Simulation summary

1. rhombohedral NaErS$_2$(10-14)/cubic SiGe(110) heterojunction: r2SCAN+rVV10 with HSE06 band edges (remark: 4f levels left out) ΔE$_v$ (NaErS$_2$ relative to SiGe) -2.53 eV, ΔE$_c$ (NaErS$_2$ relative to SiGe) -0.403 eV
2. cubic KCl(100)/tetragonal Cs$_2$HgO$_2$(001) heterojunction, coincidence cell 2: r2SCAN+rVV10 with HSE06 band edges ΔE$_v$ (KCl relative to Cs$_2$HgO$_2$) -2.96 eV, ΔE$_c$ (KCl relative to Cs$_2$HgO$_2$) 0.229 eV
3. Pnma CaTiO3(010) on I41/a SrWO4(001): r2SCAN+rVV10 ideal work of separation 1.37 J/m2, shortest film–substrate distance 2.18 Å, interface dipole potential step ΔV 0.897 eV
4. InAs(110) contacted by CaSi: r2SCAN with HSE06 band edges (remark: this method failed a lab check: a barrier's change between two contacts on one III–V crystal; this method failed a lab check: a barrier's change between two nitrides or other such compounds on Si or Ge) Schottky barrier height for electrons -0.614 eV, Schottky barrier height for holes 0.863 eV
5. orthorhombic SrHfO$_3$(101)/orthorhombic FeP$_2$(101), coincidence cell 2: r2SCAN+rVV10 ideal work of separation 1.66 J/m2, shortest film–substrate distance 1.72 Å, interface dipole potential step ΔV -1.27 eV
6. P-3m1 PtSe2(0001) on P63mc AlN(10-10): r2SCAN+rVV10 with HSE06 band edges (remark: this method failed a lab check: a barrier's change between two metals on one substrate) Schottky barrier height for electrons 3.73 eV, Schottky barrier height for holes 1.92 eV
7. trigonal O1 Sn2 Ti6 (P-3m1): r²SCAN calculated bandgap 0.00 eV
8. Rh(001) on LaInO3(001) (orthorhombic perovskite structure): r2SCAN+rVV10 with HSE06 band edges Schottky barrier height for electrons 1.68 eV
9. hexagonal GaN(11-20)/c-BN(110) heterojunction: r2SCAN+rVV10 with HSE06 band edges ΔE$_v$ (GaN relative to BN) 0.738 eV, ΔE$_c$ (GaN relative to BN) -1.85 eV
10. trigonal Ni$_2$In$_3$(01-11)/cubic SrHg(110): r2SCAN+rVV10 ideal work of separation 1.57 J/m2, shortest film–substrate distance 2.70 Å, Φ(Ni$_2$In$_3$) − Φ(SrHg) 1.34 eV
11. orthorhombic BiF$_3$(100)/cubic InP(111)B heterojunction: r2SCAN+rVV10 with HSE06 band edges ΔE$_v$ (BiF$_3$ relative to InP) -3.85 eV
12. β-tridymite SiO$_2$ (P6$_3$/mmc): DD-r2SCANH offset of the lowest direct gap above the band gap computed with DD-r²SCANH 0.00 eV
13. fcc Pt(111)/cubic SrCl$_2$(111): r2SCAN+rVV10 shortest film–substrate distance 2.41 Å, interface dipole potential step ΔV 0.860 eV
14. Rb3LuNb2O8 (P-3m1): r²SCAN shear modulus 27 GPa, elastic modulus (E) 67 GPa
15. Fm-3m LiF(100) on P4mm BaTiO3(110), fit 2: r2SCAN+rVV10 ideal work of separation 0.483 J/m2, shortest film–substrate distance 1.96 Å, interface dipole potential step ΔV -0.145 eV
16. amorphous Al0.9Si0.1O0.34N0.8 on 4H-SiC: dielectric-dependent PBE0 (remark: a learned potential made the glass) calculated band gap of the dielectric 4.52 eV
17. Cd3InNS3 (Pmn21): r2SCAN+rVV10 density 5.20 g/cm^3, E$_{hull}$ (compound itself excluded from the hull) 100 meV/atom, cohesive energy (E$_{coh}$) 3.11 eV per atom
18. tetragonal Al1 Ta8 Zn1 (P4/mmm): r²SCAN ΔE$_f$ -0.06 eV per atom
19. C2/m Al2O3(100) on P63/mmc CuAlO2(10-10): r2SCAN+rVV10 with HSE06 band edges ΔE$_v$ (Al$_2$O$_3$ relative to CuAlO$_2$) -1.78 eV, ΔE$_c$ (Al$_2$O$_3$ relative to CuAlO$_2$) 1.35 eV
20. trigonal ZrTe$_2$(0001)/rhombohedral Al$_2$O$_3$(0001) interface: r2SCAN+rVV10 with HSE06 band edges (remark: this method failed a lab check: a barrier's change between two metals on one substrate) Schottky barrier height for electrons 6.23 eV, Schottky barrier height for holes 1.96 eV
21. cubic Fe4 Sb4 Sc1 Ti3 (P-43m): r²SCAN ΔE$_f$ -0.37 eV per atom
22. Fddd Sc2Te3(001) on R3m BaTiO3(11-20): r2SCAN+rVV10 with HSE06 band edges ΔE$_v$ (Sc$_2$Te$_3$ relative to BaTiO$_3$) 3.11 eV, ΔE$_c$ (Sc$_2$Te$_3$ relative to BaTiO$_3$) -0.223 eV
23. fcc Co(100)/TiO$_2$(112) [I4$_1$/amd]: r2SCAN+rVV10 (remark: this method failed a lab check: work of separation) ideal work of separation 1.23 J/m2
24. cubic Ge(100)/c-BN(100): r2SCAN+rVV10 shortest film–substrate distance 1.85 Å